First-principles data

Task: estimate the DFT (r2SCAN) result for cubic SrTiO₃ (Pm-3m) doped with Ce on 12.5% of the Ti sites (2.1×10²¹ cm⁻³) (neutral dopants in a periodic supercell, undoped r2SCAN lattice parameters, without SOC) (remark: not checked against measurements; forms that distort the whole host were lower).
Answer: mean energy of the Ce f level in the conduction band (above the valence band edge) 3.86 eV, bottom of the Ce f level in the conduction band (above the valence band edge) 3.26 eV, top of the Ce f level in the conduction band (above the valence band edge) 4.82 eV, filling of the Ce f level in the conduction band 0.0 % and share on Ce of the Ce f level in the conduction band 62 %